Computed values

PBE gives Ru₃Mo₂ (space group P3̄m1) (external pressure of 5 GPa) a near-Fermi-level density of states (DOS, window half-width ≈ 0.2 eV) of 0.970 states/eV per atom.